Calculations on tetragonal MnO2(110) with a WC-type MoP(0001) overlayer with r2SCAN+rVV10 (remark: this method failed a lab check: work of separation) yield a work of separation W_sep of 3.70 J m-2.

Calculations on a HgxCd1−xTe (x = 0.5625)/HgxMg1−xTe (x = 0.125) heterostructure, strained to CdTe (001) with HSE06 with spin–orbit coupling yield an E_c(second layer) - E_c(first layer) of 1.409 eV, an E_v(first layer) - E_v(second layer) of 0.732 eV, a calculated band gap of the first layer of 0.315 eV and a calculated band gap of the second layer of 2.456 eV.

With r2SCAN+rVV10 with HSE06 band edges, we obtain for tetragonal MgF2(110) on orthorhombic BaMgF4(010) an E_v(film) - E_v(substrate) of 0.47 eV and an E_c(film) - E_c(substrate) of 0.63 eV.

With r2SCAN+rVV10, we obtain for R-3m PdCoO2(01-12) on R-3m TlBiTe2(11-20) a minimum atom–atom distance between film and substrate of 2.39 Å and a potential step due to the interface dipole of 0.50 eV.

Calculations on C impurity at the P site of the TiN(001)/InP(001) heterointerface (0.72 × 10¹⁴ atoms per square centimeter) with r²SCAN (remark: the Fermi level reaches a band edge; an idealized interface; this method failed its lab check on Si and Ge) yield a Δφ_Bn, doped minus clean interface of 0.52 eV.

Calculations on fcc Pt(111) with a tetragonal HfO2(101) overlayer, which rearranged with r2SCAN+rVV10 (remark: it rests on a soft mode; an idealized interface; this method failed its lab check) yield a reciprocal of the relaxed-ion interface capacitance per unit area of 0.6 m²/F and a relaxed-ion equivalent oxide thickness change ΔEOT of 0.2 Å.

Calculations on monolayer BiOBr stacked on monolayer Sb2Te2Se with r2SCAN+rVV10 yield an interlayer binding energy per unit area of 12.34 meV Å⁻², a d_interlayer of 3.592 Å and an interface dipole barrier of -0.025 eV.

With dielectric-dependent PBE0, we obtain for the amorphous Zr0.7Nb0.3O2.15/4H-SiC interface (remark: a learned potential made the glass) a calculated insulator band gap of 5.053 eV.